First-principles data

compound  space group  case  functional  remark  result
w-BN  P63mc  +3% biaxial strain in the (0001) plane, other dimensions held  non-SCC DFTB (tight binding)  -  E(ε) − E(0) 24.04 meV atom⁻¹; average in-plane stress (σxx + σyy)/2 (tensile > 0) 18.53 GPa
Ni₃Cu₃Sn₂  Pm  -  GGA-PBE  doubtful: it includes the strain energy of another functional's geometry  formation enthalpy 0.03 eV atom⁻¹